According to one-shot HSE06 on r2SCAN+rVV10 orbitals and geometries, a freestanding ZrO2 membrane with (100) faces and 6 cation layers, derived from the polar oIII polymorph (Pca2_1) (clean 1×2 slab, polar direction c, 1 V_O and 2 substitutional Dy on Zr sites per 51 Å² cell, dopants in cation layer 2 (surface = 1)) (remark: not checked against measurements; the doped film is only metastable) has an E_sol per Dy (bixbyite Dy2O3 → monoclinic ZrO2) of 0.485 eV per Dy. According to one-shot HSE06 on r2SCAN+rVV10 orbitals and geometries, a vacuum-separated Hf0.5Zr0.5O2 (101) slab containing 6 cation planes and constructed from the tetragonal structure (space group P42/nmc) (indexed with a 3.6 × 3.6 × 5.2 Å unit cell, Hf and Zr alternating plane by plane, unpassivated faces, 2 Dy at Hf sites plus 1 vacant O site per 45 Å² cell, dopants in the next-to-outermost cation layer) (remark: not checked against measurements) has an E_sol per Dy (bixbyite Dy2O3 → monoclinic HfO2) of -0.765 eV per Dy.